Simulation summary

Formula	Symmetry	Theory	ΔE_f [eV atom⁻¹]
tetragonal SnAlLiTe4	I-4	r2SCAN+rVV10	-0.53
orthorhombic MgCaSi	Pnma	r2SCAN	-0.50
monoclinic Nb2SrO6	P21/c	r2SCAN	-3.13
rhombohedral Cs3SbS4	R3m	r2SCAN+rVV10	-1.10
orthorhombic ThScB2N2	Amm2	r2SCAN	-1.30
fluorite-type Ga2Pt	Fm-3m	PBEsol	-0.58
tetragonal Ag4BrF2	P4/mmm	r2SCAN+rVV10	-0.63
monoclinic BiLiSiO5	Cc	r2SCAN	-1.94
orthorhombic CaTlCl3	Pnma	r2SCAN+rVV10	-2.18
trigonal PtK2C2	P-3m1	r2SCAN	-0.18
VW4	I4/m	r2SCAN	-0.08
tetragonal AlNaS2	I4/mcm	PBEsol	-1.19
trigonal CdLaLiSb2	P3m1	r2SCAN	-0.90
cubic CaLi2Ge	Fm-3m	r2SCAN	-0.49
monoclinic ZnOHBr	P21	r2SCAN+rVV10	-1.18
rhombohedral ZnCdGe2O6	R-3	r2SCAN	-1.69